Computed values

When LaMgNO (Pca2_1) is calculated with GGA-PBEsol (remark: without LO-TO splitting), the ω_max(Γ) is 575 1/cm.
When ScAgSe2 (P4_2/m) is calculated with GGA-PBEsol (remark: without LO-TO splitting), the ω_max(Γ) is 361 1/cm.
We ran PET-OMat-S (machine-learned potential) on Ag5Mn (Amm2) (remark: not the ground state; without LO-TO splitting) and found that its ω_max(Γ) is 169 1/cm.
We ran PET-OMat-S (machine-learned potential) on In3MgLa4 (R-3m) (remark: without LO-TO splitting) and found that its ω_max(Γ) is 175 1/cm.
We ran PET-OMAD-S (machine-learned potential) on Mg2ZnHg9S6Te6 (Cm) (remark: without LO-TO splitting) and found that its ω_max(Γ) is 349 1/cm.
We ran CHGNet 0.3.0 (machine-learned potential) on UFe3B2 (P6/mmm) (+4.5% biaxial strain in the (0001) plane, other dimensions held) (remark: without LO-TO splitting) and found that its ω_max(Γ) is 355 1/cm.
We ran SevenNet-l3i5 (machine-learned potential) on Ni2Co2Hf3Si5 (Pmm2) (remark: without LO-TO splitting) and found that its ω_max(Γ) is 366 1/cm.
We ran r²SCAN on Si4Ge3Sn (Pmm2) (biaxial ε_∥ = +4.5%, (010) plane) (remark: without LO-TO splitting) and found that its ω_max(Γ) is 385 1/cm.
When LiCaBN2 (I-4m2) is calculated with PET-OMAD-S (machine-learned potential) (remark: without LO-TO splitting), the ω_max(Γ) is 1662 1/cm.
When HgZn5Se2Te4 (P3m1) is calculated with PET-MAD-S 1.6 (machine-learned potential) (remark: without LO-TO splitting), the ω_max(Γ) is 225 1/cm.
When Ga4Rh2Sc (R-3m) is calculated with GGA-PBEsol (remark: without LO-TO splitting), the ω_max(Γ) is 281 1/cm.
When Ga4B3P7 (R3) is calculated with MACE-MPA-0 (machine-learned potential) (remark: without LO-TO splitting), the ω_max(Γ) is 498 1/cm.
When nickel orthotitanate (Fd-3m) is calculated with MACE-MPA-0 (machine-learned potential) (remark: without LO-TO splitting), the ω_max(Γ) is 726 1/cm.
We ran PET-OMat-S (machine-learned potential) on Nb5Sb (Cmmm) (remark: without LO-TO splitting) and found that its ω_max(Γ) is 235 1/cm.
We ran rigid-ion Morse (force field) on BaMg2Si2O7 (C2/c) (remark: without LO-TO splitting) and found that its ω_max(Γ) is 952 1/cm.
When HfPbK2Se4 (P2/m) is calculated with GGA-PBEsol (remark: without LO-TO splitting), the ω_max(Γ) is 180 1/cm.